Simulation summary

Task: estimate the r²SCAN+rVV10 result for Cu2Pd8GaRh2Te20Cl3 in P-3m1, no. 164.
Answer: formation enthalpy -0.41 eV per atom

Task: estimate the DFT-r2SCAN result for Ag8Mo3O12(AsO4) in P-4m2.
Answer: formation enthalpy -1.17 eV per atom

Task: estimate the r²SCAN+rVV10 result for Ni2SnI6 in R3m, no. 160.
Answer: formation enthalpy -0.35 eV per atom

Task: estimate the DFT-r2SCAN result for CoPtGe2 in Pmn21.
Answer: formation enthalpy -0.27 eV per atom

Task: estimate the DFT-r2SCAN result for MoHgB in Imma, no. 74.
Answer: formation enthalpy -0.07 eV per atom

Q: What does DFT-r2SCAN give for Ta2O5 in C2/c, no. 15?
A: The formation enthalpy is -2.98 eV per atom.
Experimentally, Ta2O5 (phase not stated) has a formation enthalpy of -2100 kJ/mol (298 K).

Q: What does r²SCAN+rVV10 give for AlRhBr2Cl4 in P-1, no. 2?
A: The formation enthalpy is -1.22 eV per atom.

Q: What does DFT-r2SCAN give for SnGe3 in P-4m2, no. 115?
A: The formation enthalpy is 0.05 eV per atom.

Task: estimate the DFT-r2SCAN result for PmSmMgSiO6 in P21, no. 4.
Answer: formation enthalpy -3.42 eV per atom

Task: estimate the DFT (LDA) result for Zr3TaC4 in Pm-3m, no. 221.
Answer: formation enthalpy -0.88 eV per atom

Q: What does vdW-DF-cx give for Sr4Te3Cl2 in P-3m1?
A: The formation enthalpy is -2.05 eV per atom.

Q: What does DFT-r2SCAN give for Pd4InGa3 in R3, no. 146?
A: The formation enthalpy is -0.61 eV per atom.

Q: What does r²SCAN+rVV10 give for GaAsSe3 in P3m1, no. 156?
A: The formation enthalpy is -0.35 eV per atom.

Q: What does HSE06+D3 give for LiCuMgSnS4 in I-4, no. 82?
A: The formation enthalpy is -0.97 eV per atom.

Task: estimate the r²SCAN+rVV10 result for Cs2Co6Ni9In13Sb4 in R-3m, no. 166.
Answer: formation enthalpy -0.15 eV per atom

Q: What does r²SCAN+rVV10 give for K5(CN2)2(NH2) in Pccn, no. 56?
A: The formation enthalpy is -0.57 eV per atom.

Task: estimate the r²SCAN+D4 result for Hf2GeTe2 in P-3c1, no. 165.
Answer: formation enthalpy -0.86 eV per atom

Task: estimate the DFT-r2SCAN result for Ti8Mo3N12 in C2/m, no. 12.
Answer: formation enthalpy -1.48 eV per atom

Q: What does DFT-r2SCAN give for Ba2(AsO4)Cl in Pbcm, no. 57?
A: The formation enthalpy is -2.61 eV per atom.

Task: estimate the DFT-r2SCAN result for Sr2Ta5O9 in P4/mmm, no. 123.
Answer: formation enthalpy -2.82 eV per atom

Task: estimate the r²SCAN+rVV10 result for Ag2BeO4 in P4/nmm, no. 129.
Answer: formation enthalpy -0.88 eV per atom

Task: estimate the DFT-r2SCAN result for PbTi2O6 in C2/m, no. 12.
Answer: formation enthalpy -2.52 eV per atom

Q: What does DFT-r2SCAN give for RbHfTa16Bi2 in P4mm, no. 99?
A: The formation enthalpy is -0.02 eV per atom.

Task: estimate the r²SCAN+rVV10 result for Bi2Sn5O13 in P-1.
Answer: formation enthalpy -1.72 eV per atom